Compound; Case; Theory; Remark; ⁶⁷Zn NMR quadrupolar coupling parameter C_Q [MHz]
Ga-Zn-O in the amorphous phase (Ga:Zn at. ratio 1:2); "Zn atom (bonded to 4 O; 3.27 Å from the defect) at an O vacancy (charge +2; the missing O was bonded to 1 Ga and 2 Zn; nearest metals Zn at 2.1 Å, Zn at 2.1 Å, Ga at 2.5 Å, Zn at 2.9 Å and Zn at 3.3 Å)"; LAK on r²SCAN geometries; "such values missed their lab check; a learned potential made the glass; includes a lasting rearrangement of the glass"; 15.4
In-Zn-O in the amorphous phase (In:Zn at. ratio 5:1); Zn atom (bonded to 4 O at 1.97 to 2.08 Å), defect-free, quenched sample 4; HSE06 on r²SCAN geometries; "such values missed their lab check; a learned potential made the glass"; -18.7